4H-SiC (P63mc), O on C's site next to Sc on Si's site, 4H polytype, charge 0, spin 1/2, on the hexagonal site of C and the quasi-cubic site of Si, about C1 symmetry, nucleus: Si with 4 C at 1.83 to 1.90 Å, 3.06 Å from the atom with the most spin / PBEsol on HSE06 geometries / integrated spin magnetization in the atom's Voronoi volume 0.012 electrons